| Crystal | Symmetry | Case | Method | Theoretical bandgap [eV] |
|---|---|---|---|---|
| Rb2TeO2F4 | I4/m | -2.25% uniaxial strain along [100] | r²SCAN | 4.02 |
| Pb4Ge7C5 | Pm | at 10 GPa | TM | 0.00 |
| Ag2HgSiS2Te2 | C2 | - | TPSS | 0.44 |
| Cd2Hg6S5Se3 | P3m1 | - | HSE06 | 0.28 |
| TiPt2SSe5 | P3m1 | - | LDA | 0.00 |
| NbMo3SSe7 | P3m1 | - | HSE06 | 0.00 |
| Nb8CuNi3Ga12 | R-3m | fixed Nb8CuNi3Al12 cell | PBEsol | 0.00 |
| TmNiGe | P63/mmc | - | HISS | 0.00 |
| ordered Cd0.5Zn0.5SnO2 | Imm2 | - | GW (G0W0@HSE06) | 2.15 |
| CdHgOTe | P-4 | -1.5% (001) biaxial strain | HSE06 | 0.00 |
| LuAgO2 | P63/mmc | [0001], [1-100] shear strain component = +2.25% | HSE06 | 3.58 |
| Cs2PoI6 | Fm-3m | +4.5% biaxial strain in the (110) plane | PBEsol | 1.35 |